Simulation summary

[r2SCAN+rVV10] GeIrS4 in C2/m: interband contribution to ε2 at 3 eV = 8.9, interband contribution to ε2 at 5 eV = 8.1
[DFT (r2SCAN)] dysprosium vanadium boride (DyVB4) in Pbam: interband contribution to ε2 at 3 eV = 13, interband contribution to ε2 at 5 eV = 9.5
[DFT (r2SCAN)] SrLaIn6 intermetallic in P4/mmm: interband contribution to ε2 at 3 eV = 6.4, interband contribution to ε2 at 5 eV = 4.9
[DFT (r2SCAN)] LuCu6O8Br in Fm-3m: interband contribution to ε2 at 0.5 eV = 14, interband contribution to ε2 at 0.75 eV = 11, interband contribution to ε2 at 1 eV = 6.3, interband contribution to ε2 at 1.25 eV = 3.9, interband contribution to ε2 at 1.5 eV = 5.4, interband contribution to ε2 at 2 eV = 6.4
[DFT (r2SCAN)] platinum aluminum silicide (Pt5AlSi) in P4/mmm: interband contribution to ε2 at 3 eV = 17, interband contribution to ε2 at 5 eV = 6.9
[DFT (r2SCAN)] GdPdCd intermetallic in P-62m: interband contribution to ε2 at 0.5 eV = 98, interband contribution to ε2 at 0.75 eV = 52, interband contribution to ε2 at 1 eV = 31, interband contribution to ε2 at 1.25 eV = 23, interband contribution to ε2 at 1.5 eV = 17, interband contribution to ε2 at 2 eV = 15
[DFT (r2SCAN)] Pd6Cu5Si in Cmmm: interband contribution to ε2 at 3 eV = 10, interband contribution to ε2 at 5 eV = 5.2
[DFT (r2SCAN)] scandium tantalum rhodium boride (Sc2TaRh5B2) in P4/mbm: interband contribution to ε2 at 0.5 eV = 39, interband contribution to ε2 at 0.75 eV = 31, interband contribution to ε2 at 1 eV = 27, interband contribution to ε2 at 1.25 eV = 21, interband contribution to ε2 at 1.5 eV = 16, interband contribution to ε2 at 2 eV = 18
[DFT (r2SCAN)] strontium nickel arsenide (SrNiAs) in I41md: interband contribution to ε2 at 0.5 eV = 16, interband contribution to ε2 at 0.75 eV = 13, interband contribution to ε2 at 1 eV = 11, interband contribution to ε2 at 1.25 eV = 16, interband contribution to ε2 at 1.5 eV = 17, interband contribution to ε2 at 2 eV = 8.0
[DFT (r2SCAN)] W2Mn3Co intermetallic in R-3m: interband contribution to ε2 at 0.5 eV = 71, interband contribution to ε2 at 0.75 eV = 53, interband contribution to ε2 at 1 eV = 46, interband contribution to ε2 at 1.25 eV = 44, interband contribution to ε2 at 1.5 eV = 39, interband contribution to ε2 at 2 eV = 32
[DFT (r2SCAN)] ScRh4ZnIn2 intermetallic in P4/mmm: interband contribution to ε2 at 0.5 eV = 23, interband contribution to ε2 at 0.75 eV = 25, interband contribution to ε2 at 1 eV = 28, interband contribution to ε2 at 1.25 eV = 25, interband contribution to ε2 at 1.5 eV = 25, interband contribution to ε2 at 2 eV = 22
[DFT (r2SCAN)] CaSc5Pd6 intermetallic in Cmmm: interband contribution to ε2 at 0.5 eV = 30, interband contribution to ε2 at 0.75 eV = 16, interband contribution to ε2 at 1 eV = 22, interband contribution to ε2 at 1.25 eV = 15, interband contribution to ε2 at 1.5 eV = 8.3, interband contribution to ε2 at 2 eV = 5.5
[DFT (r2SCAN)] zirconium tantalum boride (ZrTa3B4) in Pmm2: interband contribution to ε2 at 0.5 eV = 33, interband contribution to ε2 at 0.75 eV = 28, interband contribution to ε2 at 1 eV = 29, interband contribution to ε2 at 1.25 eV = 30, interband contribution to ε2 at 1.5 eV = 28, interband contribution to ε2 at 2 eV = 19
[DFT (r2SCAN)] gold gallium antimonide (Au4GaSb) in P-1: interband contribution to ε2 at 0.5 eV = 90, interband contribution to ε2 at 0.75 eV = 68, interband contribution to ε2 at 1 eV = 57, interband contribution to ε2 at 1.25 eV = 44, interband contribution to ε2 at 1.5 eV = 33, interband contribution to ε2 at 2 eV = 21
[DFT (r2SCAN)] SrLa2Zn2Ga2 intermetallic in R-3m: interband contribution to ε2 at 3 eV = 11, interband contribution to ε2 at 5 eV = 5.2
[DFT (r2SCAN)] lanthanum rhodium platinum boride (LaRh2PtB) in P4/mmm: interband contribution to ε2 at 0.5 eV = 8.5, interband contribution to ε2 at 0.75 eV = 11, interband contribution to ε2 at 1 eV = 17, interband contribution to ε2 at 1.25 eV = 23, interband contribution to ε2 at 1.5 eV = 29, interband contribution to ε2 at 2 eV = 27
[DFT (r2SCAN)] Co3Ir intermetallic in Pmmn: interband contribution to ε2 at 3 eV = 19, interband contribution to ε2 at 5 eV = 7.0
[DFT (r2SCAN)] Y4AuZn2Al in R-3m: interband contribution to ε2 at 3 eV = 13, interband contribution to ε2 at 5 eV = 4.6
[DFT (r2SCAN)] yttrium rhodium silicide (Y2Rh12Si7) in P-3: interband contribution to ε2 at 3 eV = 12, interband contribution to ε2 at 5 eV = 8.1
[DFT (r2SCAN)] Cr2Rh3 intermetallic in I4/mmm: interband contribution to ε2 at 0.5 eV = 160, interband contribution to ε2 at 0.75 eV = 98, interband contribution to ε2 at 1 eV = 73, interband contribution to ε2 at 1.25 eV = 60, interband contribution to ε2 at 1.5 eV = 46, interband contribution to ε2 at 2 eV = 28
[DFT (r2SCAN)] LaMgIr4 in F-43m: interband contribution to ε2 at 0.5 eV = 87, interband contribution to ε2 at 0.75 eV = 78, interband contribution to ε2 at 1 eV = 63, interband contribution to ε2 at 1.25 eV = 44, interband contribution to ε2 at 1.5 eV = 48, interband contribution to ε2 at 2 eV = 30
[DFT (r2SCAN)] CuAu4Zn2Sn intermetallic in R-3m: interband contribution to ε2 at 3 eV = 6.5, interband contribution to ε2 at 5 eV = 4.8
[DFT (r2SCAN)] Mg12InSn3 intermetallic in P4/mmm: interband contribution to ε2 at 3 eV = 12, interband contribution to ε2 at 5 eV = 1.7
[DFT (r2SCAN)] Zr2Ir2Sn intermetallic in P4/mbm: interband contribution to ε2 at 3 eV = 21, interband contribution to ε2 at 5 eV = 14